Computed values

## Pb2ZrTiO6 (#160), rhodium on the zirconium site
r²SCAN results
Bader charge on Rh for defect charge state q = +2: 1.91 e
Bader charge on Rh for defect charge state q = +1: 1.80 e
Bader charge on Rh for defect charge state q = 0: 1.62 e
Bader charge on Rh for defect charge state q = -1: 1.37 e
Bader charge on Rh for defect charge state q = -5: 0.01 e

## AlSb (#216), rhodium on the aluminum site
r2SCAN+rVV10 results
remark: this charge state isn't settled
Bader charge on Rh for defect charge state q = 0: -0.42 e
Bader charge on Rh for defect charge state q = -1: -0.46 e
Bader charge on Rh for defect charge state q = -2: -0.46 e